* Li3Fe2O5 [Cc]: r²SCAN+U V/N 8.7 Å3/atom
* AlFe₈ [R3̄]: DFT (r2SCAN) magnetic moment per atom 2.25 μB/atom